First-principles data

Formula  Space group  System  Theory  Remark  Result
Pb2Ge5Si5  P3m1  -0.8% biaxial strain in the (0001) plane  DFT-PBEsol  -  mean density of states in a window of roughly ±0.4 eV centred on E_F 0.136 states/eV per atom; E(ε) − E(0) 1.206 meV atom⁻¹; average in-plane stress (σ_xx + σ_yy)/2 (tensile > 0) -1.038 GPa
Pd3Ni4  R3m  spins ferromagnetic  revPBE  -  mean density of states in a window of roughly ±0.4 eV centred on E_F 1.452 states/eV per atom; DOS spin polarization near E_F -58.46 %; largest on-site spin moment 0.841 Bohr magnetons
Mn3PtAs  P-4m2  -  DFT (r2SCAN)  -  mean density of states in a window of roughly ±0.4 eV centred on E_F 0.415 states/eV per atom
WReTe4  P21/m  at 6 GPa  PBE+D3(BJ)  -  mean density of states in a window of roughly ±0.4 eV centred on E_F 0.418 states/eV per atom
Fe5B2Si  I4/mcm  -0.8% biaxial strain in the (001) plane  DFT-PBE  -  mean density of states in a window of roughly ±0.4 eV centred on E_F 0.845 states/eV per atom; DOS spin polarization near E_F -40.23 %; largest on-site spin moment 2.044 Bohr magnetons; E(ε) − E(0) 1.303 meV atom⁻¹; average in-plane stress (σ_xx + σ_yy)/2 (tensile > 0) -2.722 GPa
HfZr2NbO8  Amm2  -  PW91  doubtful  mean density of states in a window of roughly ±0.4 eV centred on E_F 0.298 states/eV per atom
CoWP  Pnma  -  r2SCAN+rVV10  doubtful: the average over energy may be far from the value at the Fermi level itself, and can even change the other way  mean density of states in a window of roughly ±0.4 eV centred on E_F 0.582 states/eV per atom
TaV5N6  P-6m2  -  PW91  -  mean density of states in a window of roughly ±0.4 eV centred on E_F 0.204 states/eV per atom